r2SCAN with HSE06 band edges gives Cl on O's site in ZnTaO3F [P-1] (site 2i at 0.21 0.38 0.9) a PL band width W(300 K) for hole capture by the 0 state of 0.61 eV. HSE gives an O interstitial in LiPrO$_{2}$ [P2$_{1}$/c] (remark: further charges may be stable; 4f levels left out) a transition level ε(0/2−) measured from the VBM of 2.39 eV and a transition level ε(0/2−) measured down from the CBM of 2.56 eV. PBE0 predicts that a C–Cu defect pair ($\mathrm{C_{O}}$–$\mathrm{Cu_{i}}$) in low quartz (SiO$_{2}$) has a transition level ε(2+/+) measured from the VBM of 1.34 eV, a transition level ε(+/0) measured from the VBM of 3.52 eV and a transition level ε(0/−) measured from the VBM of 5.66 eV. r2SCAN with HSE06 band edges gives an As-on-P antisite defect in ordered CdSiAs$_{0.5}$P$_{1.5}$ [C2] (site 4c at 0.25 0.24 0.3, in the growth that favours it most) an E$_{form}$ (E$_{F}$ at midgap) of 0.03 eV. r2SCAN with HSE06 band edges predicts that Mg vacancy in La3MgAlS7 [P63] (in the growth that favours it most) (remark: further charges may be stable) has a ΔE$_{f}$(q = +2) with the Fermi energy at the VBM of 0.59 eV, a ΔE$_{f}$(q = 0) with the Fermi energy at the VBM of 1.65 eV and a ΔE$_{f}$(q = -2) with the Fermi energy at the VBM of 2.96 eV. HSE predicts that the BaCa$_{2}$V$_{2}$O$_{8}$ (0001) surface [R$\bar{3}$] (outermost layer Ca, subsurface 3 O, from the bulk band edges) has a VBM depth below vacuum of 6.5 eV. r2SCAN+rVV10 with HSE06 band edges predicts that a Se-on-Sn antisite defect in Zn$_{2}$SnSe$_{4}$ [I$\bar{4}$] has a ZPL for capture of a valence-band hole (initial charge state -1) of 1.39 eV, a relaxation energy E$_{rel}$ (hole capture, initial charge -1) of 0.66 eV, an average phonon energy for hole capture in charge state -1 of 13 meV, a lower limit on the Huang–Rhys factor for hole capture by a center of charge -1 of 51.2, a classical hole capture barrier (q = -1) of 0.20 eV and a free-to-bound emission peak (radiative hole capture, initial q = -1) of 0.73 eV. HSE predicts that Zr on Bi's site in epsilon-Bi2O3 [Pccn] has a transition level ε(+/0) measured from the VBM of 3.26 eV and a transition level ε(+/0) measured down from the CBM of 0.01 eV. r2SCAN with HSE06 band edges gives a N-on-S substitution in ordered CuInSe$_{0.5}$S$_{1.5}$ [C2] (site 2b at 0 0.21 0.5) a number of unpaired electrons in the 0 charge state of 1 and a number of unpaired electrons in the -1 charge state of 0.00. r²SCAN predicts that diffusion of interstitial Pt in zinc-blende ZnS [F$\bar{4}$3m] (q=0) has an energy barrier for three-dimensional migration of 1.05 eV. r²SCAN predicts that the (101) surface of CeAg₂Ge₂ [I4/mmm] (terminated by Ag over Ge) has an electron work function of 4.5 eV. r2SCAN with HSE06 band edges gives a vacant Er site in ErPO$_{4}$ [I4$_{1}$/amd] (in the growth that favours it most) a ΔE$_{f}$(q = +1) with the Fermi energy at the VBM of 6.35 eV, a ΔE$_{f}$(q = -2) with the Fermi energy at the VBM of 9.05 eV and a ΔE$_{f}$(q = -3) with the Fermi energy at the VBM of 11.66 eV.